First-principles data

At the transition-state theory on r2SCAN+rVV10 (no better than guessing on published processes) level, the initial uptake of tetrakis(dimethylamido)hafnium after the inhibitor acetic acid (100 Pa; a layer with a one-molecule gap in each cell wherever it stays) on clean W(110) surface versus an a-Al<sub>2</sub>O<sub>3</sub> surface with 7.2 OH groups per nm² (10 Pa precursor partial pressure) (remark: this method missed its lab check on sticking probabilities; first steps on ideal surfaces, not a film's selectivity; one patch of a glass that a learned potential made; the slab has a lower form; this approach missed its lab check on selectivity; uptake on Al2O3 may be too low; uptake on W(110) is rough) shows a log10 of the relative uptake rate on W(110) versus Al<sub>2</sub>O<sub>3</sub> at 150 °C of -9.9 and a log10 of the relative uptake rate on W(110) versus Al<sub>2</sub>O<sub>3</sub> at 250 °C of -8.0.